Simulation summary

Zn3BN3 (space group No. 176) / DFT-r2SCAN / E_f -0.37 eV per atom
delta-MoN (space group No. 186), non-spin-polarized / DFT-r2SCAN / volumetric mass density 9.09 g/cc / cohesive energy of the solid 5.72 eV per atom / density of states at the Fermi level 0.338 per eV per atom; vs experimental value: MoN (hexagonal): density = 9.2 g/cm³ (298 K)
Bi23AuAl8O48 (space group No. 6) / r2SCANh / net magnetic moment μ 0.00 μB per atom
Li4CaO (space group No. 129), (112) slab / DFT-r2SCAN / surface energy 0.57 J m⁻²